First-principles data

HSE06 + one-dimensional multiphonon theory predicts that Os on Cd's site in zinc-blende CdTe (space group F-43m) (net spin 2 μB at charge 0 and 3 μB at charge -1) (remark: the spin is unsure; a lower electronic state was found; such values missed their lab check badly, and real capture can be far faster) has a direct MPE electron capture cross section at 300 K (initial charge 0) of 3.9e-16 cm², a direct MPE electron capture cross section at 150 K (initial charge 0) of 7.1e-16 cm², a direct MPE electron capture cross section at 450 K (initial charge 0) of 2.7e-16 cm², a nonradiative electron capture coefficient at 300 K, direct multiphonon emission, for a center initially in charge state 0 of 1.5e-08 cm³/s and an apparent activation energy for thermally activated electron capture, from σ$_{n}$(T) near 300 K, capture at charge 0 of -0.02 eV. HSE06 gives (V_N + H) near the interface of polar-oriented Al$_{0.25}$Ga$_{0.75}$N with overlying Si$_{3}$N$_{4}$ (1.4 Å into amorphous Si$_{3}$N$_{4}$ from interface 2 (N face, (000$\bar{1}$), of Al$_{0.25}$Ga$_{0.75}$N)) (remark: one site in one model; the passivant doesn't stay bonded at the defect; its depth differs with its charge; this method missed its lab check) a defect transition level (+2/0) above E$_{V}$ of Al$_{0.25}$Ga$_{0.75}$N of 2.91 eV. TASK on r2SCAN geometries predicts that 3C-SiC (F-43m) with Tl on 3.12% of the C sites (1.5×10²¹ cm⁻³) (periodic array of neutral dopants, at the undoped r2SCAN lattice, no spin-orbit coupling) (remark: not checked against measurements) has a theoretical mean position of the minority-spin Tl p level in the band gap with respect to the valence band top of 2.01 eV, a theoretical bottom of the minority-spin thallium p level in the gap above the valence band edge of 1.62 eV, a theoretical highest energy of the minority-spin Tl p-like gap state above the top of the valence band of 2.33 eV, an electron filling of the spin-minority Tl p-derived gap level of 65 % and a Tl weight of the minority-spin Tl p gap level of 32 %. HSE06 gives F on O's site next to a vacancy of Be in wurtzite BeO (space group P63mc) (in its lowest form at each charge) (remark: the spin is unsure; not checked against measurements) a (0/+) defect level above the top of the valence band of 1.16 eV, a pressure coefficient of the (+1/0) transition level relative to the valence band maximum of 0 meV/GPa and a pressure coefficient of the energy separation from the (+1/0) level up to the CBM of 50 meV/GPa. HSE06 gives Zn at the Ti position (ZnTi) in cubic perovskite SrTiO$_{3}$ (remark: the host's gap is unsure) a (2−/0) defect level above the top of the valence band of 0.72 eV and a (2−/0) defect level below the bottom of the conduction band of 2.61 eV. PBEsol ΔSCF on r2SCAN+rVV10 geometries predicts that a surface Ti atom (bonded to 5 N, and to C of the adsorbate; 0.1 Å below the adsorbate-free surface's top heavy atom; one of 4 alike) beside intact adsorbed CoCp(CO)2 on clean TiN(100) surface (coverage = 0.86/nm2) (remark: its lab check passed, but had no case like this; partly dissociated, with a bond stretched by over 18%; its calibration, in a metal, may not carry over) has an E$_{B}$(Ti 2p3/2) (E$_{F}$ = 0, calibrated to one experimental line) of 454.89 eV. PBEsol predicts that the band of the rock of CH2 bonded to two C (mixed with the Si-O stretch of OH bonded to Ir and Si; bend of CH bonded to two C and Ir; the 2nd highest in wavenumber of 5 such; one mode per cell) at the reacting site after the step O-H* + Ir(EtCp)(cod) → O-Ir(cod)* + EtCpH (cod = 1,5-cyclooctadiene) on α-cristobalite SiO$_{2}$(101) with a single-silanol density of 4.9 nm⁻² (A$_{cell}$ = 1.6 nm²) (remark: not checked against measurements; another conformer than in r2SCAN+rVV10; the product may have lower forms) has an infrared intensity I$_{⊥}$ (per cell, field perpendicular to the surface plane) of 0.2 km/mol. ωB97X-D3(BJ) gives the first-order saddle point on the gas-phase protolysis pathway from SiH$_{2}$I$_{2}$ + H$_{2}$O$_{2}$ to SiHI$_{2}$OOH + H$_{2}$ (S = 0 pathway) an unsigned imaginary frequency ν$_{i}$ of 1351 1/cm, a silicon–hydrogen interatomic distance for the additional bond joining the reactants of 1.90 Å, a MBO of the extra Si–H bond between the two reactants of 0.16 and a net Hirshfeld charge on the first reactant moiety of -0.07 e. r2SCAN+rVV10 gives the reaction Si-H + HCl → Si-Cl + H2 of one molecule with one Si-H bond in amorphous hydrogenated silicon-rich nitride (SiN:H) with 13 atomic percent hydrogen (simulation cell Si$_{52}$N$_{56}$H$_{16}$) (at one 1.49 Å bond picked as typical, with the attacked Si bonded to 1 H, 1 N and 2 Si, and the leaving H to 1 Si, at the transition state) (remark: the glass is a bond-switching model) an attacked-Si Bader charge of 1.02 e, a Bader charge on the leaving H atom of -0.12 e, a net Bader charge on the reacting molecule's Cl of -0.68 e and a net atomic charge of the transferred H from Bader analysis of 0.02 e. r²SCAN predicts that Mo_Ni at the Σ11 (113)[1$\bar{1}$0] symmetric tilt grain boundary in CaF2-type NiSi$_{2}$ (solute on the roomiest Ni site, 0.72 nm² of boundary per solute atom) (remark: not checked against measurements) has a segregation energy from substitutional solution in the NiSi$_{2}$ bulk (negative when the solute is bound) of -0.71 eV. r2SCAN+rVV10 predicts that one He atom in vitreous WO$_{3}$ (TS geometry at one supercell's bottleneck, centred 3.65 Å from the nearest atom of the empty host, with a closest He–O contact of 3.64 Å) (remark: a learned potential made the glass; its cells are open ones, with large voids; the top is approximate, as no saddle converged) has a QTAIM charge of He of 0.00 e, a Δr$_{max}$ of the host atoms of 0.03 Å and a glass-network distortion energy ΔE$_{dist}$ of 0.00 eV. ωB97X-D3(BJ) gives the gas-phase ligand-exchange reaction SiH$_{2}$ICH$_{2}$CH$_{3}$ + Zn(C$_{2}$H$_{5}$)$_{2}$ → SiH$_{2}$(CH$_{2}$CH$_{3}$)$_{2}$ + Zn(C$_{2}$H$_{5}$)I a length of the reacting Si–I bond in the first reactant of 2.43 Å, a MBO(Si–I) for the reacting bond in the first reactant of 1.11, a Hirshfeld charge of Si in the first reactant of 0.30 e, an internuclear distance of the reacting Zn–C bond in the second reactant of 1.96 Å, a MBO(Zn–C) for the reacting bond in the second reactant of 0.97 and a q$_{Hirshfeld}$(Zn) in reactant 2 of 0.48 e.